First-principles data

tetragonal Ti4Co5Al (space group #123) / r²SCAN / CIE 1976 lightness 76 / CIELAB red-green coordinate a* 0.00 / CIELAB yellow-blue coordinate b* -3 / chroma (C*_ab) 3
tetragonal LiGe (space group #141) / r²SCAN / CIE 1976 lightness 79 / CIELAB red-green coordinate a* 2 / CIELAB yellow-blue coordinate b* -3 / chroma (C*_ab) 3
orthorhombic La2Ag2In (space group #65) / r²SCAN / CIE 1976 lightness 81 / CIELAB red-green coordinate a* -4 / CIELAB yellow-blue coordinate b* 7 / chroma (C*_ab) 8
tetragonal HfNbMo (space group #107) / r²SCAN / CIE 1976 lightness 80 / CIELAB red-green coordinate a* 0.00 / CIELAB yellow-blue coordinate b* 1 / chroma (C*_ab) 1
hexagonal YPd3Al2 (space group #194) / r²SCAN / CIE 1976 lightness 73 / CIELAB red-green coordinate a* 2 / CIELAB yellow-blue coordinate b* 5 / chroma (C*_ab) 5
MgWFe4 (space group F-43m) / r²SCAN / CIE 1976 lightness 80 / CIELAB red-green coordinate a* -2 / CIELAB yellow-blue coordinate b* -2 / chroma (C*_ab) 3
orthorhombic HfZrSb (space group #62) / r²SCAN / CIE 1976 lightness 75 / CIELAB red-green coordinate a* 1 / CIELAB yellow-blue coordinate b* 2 / chroma (C*_ab) 2
La3Cu4P4 (space group Immm) / r²SCAN / CIE 1976 lightness 73 / CIELAB red-green coordinate a* -1 / CIELAB yellow-blue coordinate b* 3 / chroma (C*_ab) 4